Relaxed structures from a DFT study of As on Ga's site at the perfect screw dislocation in GaP (F-43m)

They can include metastable forms and reference structures, such as a clean host or a free molecule. Learned potentials proposed many of the starting structures, and made any amorphous part.

The defect in the dipole's cell (AsGa287P288), relaxed in r2SCAN:
576
Lattice="20.4179 -18.8984 1.9269 19.8643 18.8984 -1.9277 0 0 15.4207" pbc="T T T"
Ga 28.945 9.837 -0.94
P 13.31 8.988 -0.709
P 26.704 9.102 -0.727
Ga 13.305 6.628 -0.643
Ga 15.534 9.789 -0.568
Ga 24.451 13.033 -0.573
P 17.796 5.889 -0.481
P 24.479 5.944 -0.549
Ga 20.018 6.697 -0.469
P 20.009 9.058 -0.507
Ga 22.234 9.864 -0.548
P 15.532 12.15 -0.53
P 22.225 12.226 -0.486
Ga 17.752 12.958 -0.449
Ga 17.824 3.531 -0.342
P 17.731 15.317 -0.303
Ga 19.942 16.137 -0.28
Ga 39.151 0.387 0.033
P 19.871 18.492 -0.022
Ga 5.566 0.46 0.1
P 24.733 -3.473 0.375
Ga 13.575 -2.842 0.368
P 5.476 2.808 0.372
Ga 34.597 3.475 0.414
Ga 26.988 -2.69 0.5
P 32.361 2.657 0.571
Ga 7.7 3.558 0.61
Ga 11.35 -6.053 0.741
P 11.393 -3.734 0.662
P 7.701 5.929 0.713
P 29.221 -6.668 0.821
Ga 30.08 6.67 0.866
P 30.082 9.036 0.936
Ga 9.933 6.675 1.03
P 9.939 9.042 0.953
P 9.089 -6.701 1.071
P 27.833 5.961 1.144
Ga 31.436 -5.878 1.161
Ga 12.177 9.794 1.168
Ga 25.589 9.884 1.24
P 31.392 -3.478 1.261
P 12.237 2.68 1.295
Ga 27.814 3.622 1.3
P 14.438 5.858 1.327
P 25.59 12.25 1.31
Ga 16.663 6.658 1.423
Ga 23.363 6.726 1.391
P 16.657 9.019 1.376
P 23.359 9.088 1.364
Ga 18.881 9.825 1.422
Ga 14.401 12.941 1.381
P 4.556 -3.501 1.521
Ga 33.648 -2.801 1.534
Ga 6.767 -2.663 1.452
P 10.301 -0.552 1.503
P 25.607 2.807 1.516
Ga 14.452 3.496 1.47
P 21.14 5.92 1.467
P 18.871 12.185 1.473
Ga 21.092 12.994 1.465
P 18.949 2.743 1.62
Ga 21.163 3.56 1.602
P 21.06 15.353 1.619
Ga 12.439 0.355 1.845
P 33.503 -0.456 1.88
P 16.819 -0.434 1.95
P 23.46 -0.369 1.889
Ga 2.198 0.422 1.929
Ga 19.023 0.389 1.899
Ga 25.658 0.463 1.9
P 6.687 -0.324 2.007
Ga 35.756 0.356 1.952
P 19.224 -16.155 2.206
Ga 21.44 -15.336 2.22
P 21.345 -3.539 2.199
Ga 16.884 -2.791 2.189
Ga 23.561 -2.718 2.243
P 19.15 -6.712 2.348
P 14.671 -3.606 2.314
P 35.724 2.705 2.299
Ga 4.362 3.588 2.311
P 21.416 -12.975 2.352
Ga 16.938 -12.248 2.394
Ga 23.639 -12.169 2.425
P 16.932 -9.884 2.444
Ga 19.158 -9.074 2.397
Ga 14.682 -5.966 2.443
Ga 21.373 -5.899 2.354
P 14.708 -13.056 2.488
P 23.637 -9.805 2.453
P 25.867 -6.633 2.512
P 28.14 -3.478 2.544
Ga 10.196 -2.801 2.499
Ga 25.862 -8.996 2.582
P 8.825 2.887 2.623
Ga 31.179 3.472 2.643
Ga 12.456 -9.115 2.651
P 12.459 -6.758 2.666
Ga 28.107 -5.85 2.698
Ga 28.966 0.334 2.715
P 31.215 5.847 2.723
Ga 8.744 0.566 2.897
Ga 28.951 9.845 2.916
P 11.079 5.873 3.023
P 32.596 -6.746 3.082
Ga 7.964 -5.864 3.059
P 28.966 2.735 3.084
Ga 11.077 3.501 3.121
Ga 26.719 6.716 3.132
P 13.299 9.02 3.144
P 26.716 9.082 3.13
P 7.987 -3.487 3.221
Ga 13.307 6.653 3.213
Ga 30.327 -2.692 3.262
P 24.485 5.949 3.311
P 20.005 9.052 3.347
Ga 15.529 9.801 3.285
Ga 22.229 9.858 3.307
P 15.522 12.163 3.321
Ga 24.448 13.026 3.276
P 34.805 -3.598 3.441
Ga 24.497 3.593 3.447
P 17.788 5.879 3.373
Ga 20.01 6.691 3.386
P 22.223 12.219 3.367
Ga 17.744 12.966 3.406
Ga 3.408 -2.724 3.506
P 15.587 2.703 3.455
P 22.286 2.776 3.546
Ga 17.81 3.518 3.513
Ga 37.02 -2.791 3.562
P 17.717 15.326 3.551
Ga 19.931 16.144 3.578
P 3.267 -0.378 3.836
P 20.161 -0.404 3.836
P 36.962 -0.434 3.81
P 26.858 -0.325 3.79
Ga 15.625 0.357 3.816
Ga 22.36 0.42 3.802
P 19.852 18.499 3.841
P 13.379 -0.459 3.918
Ga 5.447 0.428 3.919
Ga 39.167 0.388 3.853
Ga 32.507 0.323 3.96
P 22.565 -16.122 4.124
P 18.01 -3.58 4.127
Ga 20.223 -2.759 4.099
Ga 18.085 -15.381 4.163
P 24.692 -3.505 4.23
Ga 13.522 -2.81 4.221
P 5.487 2.799 4.228
P 18.063 -13.019 4.302
Ga 20.288 -12.207 4.287
P 20.281 -9.845 4.327
P 22.498 -6.674 4.307
Ga 18.03 -5.94 4.27
Ga 26.899 -2.654 4.301
Ga 34.581 3.488 4.288
P 24.76 -12.951 4.358
Ga 15.811 -9.112 4.389
Ga 22.507 -9.036 4.365
P 15.81 -6.751 4.355
Ga 24.724 -5.865 4.396
P 30.372 -0.535 4.38
Ga 13.583 -12.278 4.463
Ga 26.984 -12.163 4.529
P 13.588 -9.918 4.529
P 26.985 -9.804 4.533
P 11.277 -3.512 4.497
P 32.368 2.67 4.458
Ga 7.69 3.675 4.505
Ga 11.299 -5.908 4.59
P 7.684 6.005 4.581
P 29.236 -6.697 4.678
Ga 30.07 6.656 4.712
Ga 29.223 -9.055 4.757
P 9.943 9.049 4.811
P 30.079 9.026 4.787
P 9.081 -6.683 4.931
Ga 9.938 6.686 4.885
Ga 31.494 -6.034 5.01
P 27.847 5.886 5.012
P 31.532 -3.719 5.08
Ga 27.862 3.494 5.091
Ga 12.181 9.79 5.057
Ga 25.582 9.879 5.084
P 12.224 2.632 5.18
P 14.43 5.843 5.179
Ga 23.358 6.724 5.245
P 16.653 9.017 5.226
P 23.355 9.085 5.219
P 25.576 12.24 5.163
Ga 6.785 -2.699 5.281
Ga 14.444 3.473 5.332
P 21.136 5.919 5.319
Ga 16.657 6.652 5.277
Ga 18.879 9.825 5.274
P 18.872 12.188 5.323
Ga 14.408 12.928 5.253
Ga 21.095 12.999 5.317
P 4.561 -3.514 5.37
Ga 33.708 -2.836 5.396
P 25.619 2.791 5.368
Ga 8.714 0.524 5.515
P 18.944 2.742 5.469
Ga 21.158 3.559 5.452
P 21.068 15.36 5.468
P 33.774 -0.483 5.734
P 16.818 -0.441 5.738
Ga 19.015 0.386 5.71
Ga 25.691 0.438 5.651
P 6.577 -0.373 5.794
P 23.47 -0.369 5.764
Ga 2.194 0.423 5.813
Ga 35.923 0.361 5.799
Ga 12.348 0.319 5.913
Ga 16.875 -2.795 6.026
P 19.224 -16.157 6.054
Ga 21.439 -15.341 6.069
P 14.664 -3.614 6.136
P 21.341 -3.541 6.064
Ga 23.556 -2.717 6.101
P 35.754 2.705 6.145
P 21.417 -12.981 6.204
P 19.148 -6.712 6.209
Ga 21.371 -5.901 6.213
Ga 4.359 3.587 6.151
Ga 16.937 -12.243 6.254
Ga 23.64 -12.174 6.279
P 16.933 -9.88 6.305
P 23.632 -9.814 6.306
Ga 19.157 -9.073 6.255
Ga 14.678 -5.974 6.282
P 14.713 -13.046 6.357
Ga 25.862 -9.021 6.433
P 25.856 -6.66 6.36
P 28.1 -3.515 6.352
P 8.82 2.763 6.413
Ga 12.45 -9.12 6.472
P 12.451 -6.759 6.461
Ga 28.09 -5.874 6.532
Ga 31.18 3.482 6.506
Ga 10.194 -2.896 6.566
P 31.205 5.857 6.582
P 30.496 -0.592 6.717
Ga 28.944 9.832 6.765
Ga 7.944 -5.878 6.925
Ga 30.357 -2.912 6.919
P 10.287 -0.571 6.908
P 11.065 5.867 6.875
Ga 26.707 6.726 6.947
P 32.6 -6.754 6.996
P 28.963 2.734 7.031
Ga 11.039 3.5 6.951
P 13.309 8.986 7.003
P 26.707 9.085 6.971
P 7.947 -3.515 7.106
Ga 13.305 6.627 7.068
Ga 15.534 9.787 7.144
Ga 24.45 13.035 7.131
P 17.794 5.889 7.227
P 24.482 5.94 7.159
Ga 20.016 6.697 7.239
P 20.007 9.058 7.202
Ga 22.232 9.866 7.161
P 15.533 12.147 7.181
P 22.223 12.228 7.223
P 34.817 -3.613 7.325
P 15.612 2.71 7.315
Ga 24.5 3.579 7.293
Ga 17.752 12.958 7.263
Ga 37.024 -2.794 7.434
Ga 3.419 -2.714 7.355
P 22.278 2.776 7.396
Ga 17.823 3.531 7.367
P 17.732 15.317 7.409
Ga 19.943 16.138 7.432
Ga 32.517 0.297 7.619
Ga 22.305 0.419 7.632
P 3.346 -0.364 7.697
P 20.102 -0.404 7.685
P 26.727 -0.383 7.652
P 36.976 -0.44 7.715
Ga 15.788 0.366 7.663
Ga 39.166 0.388 7.736
P 19.872 18.493 7.691
P 13.638 -0.486 7.752
Ga 5.564 0.461 7.81
Ga 20.199 -2.758 7.949
P 22.56 -16.119 7.981
Ga 18.099 -15.371 8.017
P 17.986 -3.576 7.981
Ga 28.867 0.503 7.979
Ga 20.294 -12.205 8.14
Ga 18.017 -5.937 8.125
P 24.701 -3.516 8.084
Ga 13.575 -2.843 8.076
P 5.475 2.808 8.082
Ga 34.588 3.472 8.125
P 18.073 -13.013 8.155
P 24.762 -12.95 8.216
P 20.285 -9.845 8.181
Ga 15.802 -9.105 8.245
Ga 22.509 -9.039 8.22
P 15.795 -6.742 8.211
P 22.5 -6.679 8.162
Ga 24.726 -5.874 8.248
Ga 26.927 -2.704 8.167
Ga 13.573 -12.258 8.319
P 32.372 2.631 8.286
Ga 7.7 3.557 8.32
Ga 26.981 -12.146 8.414
P 13.57 -9.889 8.385
P 26.986 -9.791 8.402
Ga 11.348 -6.055 8.45
P 11.393 -3.736 8.371
P 7.701 5.928 8.424
P 29.228 -6.68 8.529
Ga 29.228 -9.047 8.615
Ga 30.077 6.682 8.565
P 30.082 9.047 8.647
Ga 9.933 6.672 8.742
P 9.94 9.038 8.666
P 9.088 -6.704 8.779
Ga 31.455 -5.931 8.879
Ga 27.833 3.659 8.93
P 27.825 5.994 8.86
Ga 12.181 9.78 8.89
Ga 25.587 9.888 8.933
P 31.447 -3.552 8.969
P 12.237 2.68 9.006
P 14.438 5.858 9.039
P 25.59 12.253 9.012
Ga 16.664 6.657 9.134
Ga 23.362 6.727 9.093
P 16.657 9.018 9.087
P 23.359 9.089 9.071
Ga 18.881 9.825 9.132
Ga 14.409 12.927 9.099
P 4.554 -3.499 9.229
Ga 33.683 -2.822 9.247
Ga 6.766 -2.662 9.162
P 10.302 -0.552 9.212
P 25.625 2.789 9.215
Ga 14.452 3.495 9.18
P 21.139 5.921 9.174
P 18.871 12.185 9.184
Ga 21.092 12.995 9.176
P 18.947 2.743 9.329
Ga 21.162 3.56 9.308
P 21.059 15.353 9.332
Ga 25.561 0.413 9.494
P 33.597 -0.468 9.567
P 23.381 -0.383 9.603
Ga 2.198 0.423 9.642
Ga 12.44 0.355 9.554
Ga 19.012 0.39 9.602
P 16.811 -0.434 9.657
P 6.686 -0.324 9.717
Ga 35.817 0.358 9.651
P 19.23 -16.154 9.912
Ga 21.443 -15.335 9.928
P 21.327 -3.549 9.909
Ga 16.882 -2.791 9.899
Ga 23.537 -2.728 9.941
P 14.67 -3.605 10.024
P 35.746 2.708 9.998
Ga 4.362 3.589 10.022
P 21.418 -12.975 10.061
Ga 16.938 -12.248 10.104
Ga 23.64 -12.17 10.135
Ga 19.156 -9.078 10.107
P 19.144 -6.717 10.059
Ga 21.365 -5.907 10.063
P 14.712 -13.057 10.198
P 16.931 -9.885 10.155
P 23.637 -9.807 10.163
P 25.866 -6.638 10.22
Ga 14.681 -5.964 10.153
P 28.133 -3.487 10.232
Ga 10.196 -2.8 10.208
Ga 25.863 -9.001 10.293
P 8.825 2.886 10.334
Ga 31.214 3.5 10.317
Ga 12.457 -9.11 10.36
P 12.459 -6.754 10.376
Ga 28.107 -5.863 10.397
P 31.221 5.87 10.426
Ga 28.842 0.56 10.55
Ga 8.744 0.565 10.607
Ga 28.951 9.857 10.621
P 11.079 5.872 10.736
P 32.604 -6.762 10.811
Ga 7.964 -5.862 10.766
P 28.961 2.888 10.831
Ga 11.077 3.499 10.832
Ga 26.696 6.763 10.816
P 26.708 9.116 10.835
P 7.987 -3.485 10.929
Ga 30.353 -2.83 10.933
Ga 13.308 6.649 10.928
P 13.301 9.015 10.864
P 24.483 5.95 11.014
Ga 15.531 9.797 11
Ga 22.231 9.858 11.015
P 15.525 12.158 11.04
Ga 24.45 13.025 10.984
Ga 24.506 3.588 11.13
P 17.789 5.878 11.084
Ga 20.012 6.69 11.094
P 20.007 9.051 11.057
P 22.225 12.219 11.076
Ga 17.747 12.964 11.121
P 34.816 -3.611 11.162
Ga 3.408 -2.724 11.217
P 15.588 2.703 11.166
Ga 17.81 3.517 11.223
Ga 37.028 -2.794 11.279
P 22.288 2.782 11.255
P 17.718 15.325 11.27
Ga 19.932 16.143 11.293
P 26.767 -0.342 11.412
P 3.266 -0.378 11.55
P 20.131 -0.406 11.549
P 36.971 -0.436 11.534
Ga 15.626 0.357 11.529
Ga 22.314 0.427 11.504
P 13.38 -0.458 11.629
Ga 5.446 0.428 11.631
Ga 32.632 0.352 11.595
Ga 39.174 0.387 11.573
P 19.85 18.498 11.563
P 22.566 -16.121 11.834
P 18.006 -3.581 11.84
Ga 20.217 -2.761 11.81
P 30.497 -0.571 11.848
Ga 18.1 -15.376 11.87
P 24.681 -3.503 11.931
Ga 13.524 -2.808 11.932
P 5.487 2.8 11.939
P 18.07 -13.015 12.011
Ga 20.293 -12.204 11.997
P 20.283 -9.842 12.037
P 22.497 -6.673 12.016
Ga 18.03 -5.94 11.981
Ga 26.887 -2.666 11.98
Ga 34.621 3.501 11.983
P 24.76 -12.95 12.069
Ga 15.815 -9.108 12.098
Ga 22.508 -9.035 12.074
P 15.81 -6.748 12.066
Ga 24.723 -5.866 12.102
P 32.405 2.679 12.127
Ga 13.592 -12.266 12.166
Ga 26.985 -12.163 12.24
P 13.592 -9.909 12.239
P 26.985 -9.804 12.245
P 11.278 -3.508 12.207
Ga 7.69 3.675 12.216
Ga 11.3 -5.902 12.299
P 7.685 6.006 12.293
P 29.23 -6.696 12.388
Ga 30.081 6.688 12.409
Ga 29.222 -9.058 12.468
P 30.083 9.049 12.496
P 9.941 9.051 12.523
P 9.081 -6.673 12.641
Ga 9.938 6.687 12.596
Ga 31.487 -6.044 12.73
P 27.829 6.002 12.715
P 31.521 -3.715 12.815
Ga 27.833 3.666 12.792
Ga 12.178 9.795 12.771
Ga 25.579 9.888 12.799
P 12.225 2.632 12.891
P 14.433 5.84 12.892
P 16.657 9.014 12.939
P 23.355 9.085 12.929
P 25.576 12.246 12.877
Ga 6.787 -2.699 12.99
Ga 14.446 3.471 13.045
P 21.137 5.92 13.03
Ga 16.659 6.65 12.989
Ga 23.359 6.724 12.951
Ga 18.882 9.823 12.985
P 18.876 12.185 13.035
Ga 14.403 12.93 12.966
Ga 21.099 12.997 13.028
P 4.563 -3.514 13.079
Ga 33.713 -2.848 13.107
P 25.631 2.811 13.071
Ga 8.715 0.523 13.225
P 18.946 2.743 13.181
Ga 21.159 3.561 13.161
P 21.071 15.358 13.179
Ga 25.613 0.443 13.314
P 33.755 -0.487 13.448
Ga 19.013 0.388 13.433
P 6.578 -0.373 13.505
P 16.817 -0.44 13.455
P 23.426 -0.373 13.46
Ga 2.193 0.422 13.529
Ga 35.922 0.36 13.521
Ga 12.35 0.319 13.625
Ga 16.877 -2.793 13.74
P 19.23 -16.156 13.766
Ga 21.443 -15.34 13.781
P 14.666 -3.611 13.848
P 21.344 -3.539 13.775
Ga 23.559 -2.717 13.811
P 21.419 -12.979 13.916
P 19.152 -6.708 13.92
Ga 21.375 -5.898 13.924
P 35.759 2.706 13.855
Ga 4.359 3.588 13.863
Ga 16.947 -12.236 13.962
Ga 23.642 -12.171 13.991
P 16.937 -9.875 14.015
P 23.634 -9.809 14.017
Ga 19.162 -9.069 13.966
Ga 14.682 -5.969 13.993
P 14.722 -13.038 14.061
Ga 25.862 -9.017 14.145
P 25.855 -6.653 14.07
P 28.071 -3.506 14.052
As 28.485 0.684 14.111
P 8.82 2.763 14.124
Ga 12.457 -9.108 14.18
P 12.454 -6.749 14.171
Ga 28.087 -5.877 14.247
P 30.462 -0.531 14.15
Ga 31.267 3.505 14.156
Ga 10.196 -2.894 14.277
P 31.204 5.87 14.28
Ga 7.945 -5.875 14.636
Ga 30.294 -2.884 14.613
P 10.288 -0.57 14.62
P 11.066 5.868 14.585
P 32.592 -6.743 14.716
P 28.98 2.891 14.707
Ga 11.039 3.501 14.661
Ga 26.695 6.751 14.682
P 7.948 -3.513 14.817
P 34.804 -3.609 15.046
P 15.614 2.709 15.027
Ga 24.496 3.584 14.996
Ga 37.016 -2.794 15.149
Ga 3.422 -2.716 15.066
P 22.28 2.779 15.107
Ga 32.507 0.364 15.317
P 3.349 -0.366 15.409
P 20.119 -0.4 15.404
P 36.952 -0.441 15.443
P 26.767 -0.322 15.364
Ga 15.789 0.367 15.379
Ga 22.324 0.426 15.364
P 13.639 -0.485 15.466
P 22.56 -16.119 15.694
Ga 18.107 -15.369 15.728
P 17.993 -3.573 15.693
Ga 20.208 -2.755 15.665
Ga 18.022 -5.934 15.836
P 18.076 -13.01 15.866
P 24.762 -12.949 15.927
Ga 20.299 -12.2 15.851
P 20.291 -9.837 15.892
Ga 22.517 -9.027 15.931
P 15.798 -6.74 15.922
P 22.514 -6.661 15.873
Ga 13.583 -12.252 16.024
Ga 15.806 -9.102 15.955
Ga 24.744 -5.848 15.961
Ga 26.982 -12.143 16.124
P 13.572 -9.884 16.093
P 26.987 -9.787 16.113
Ga 29.228 -9.039 16.326
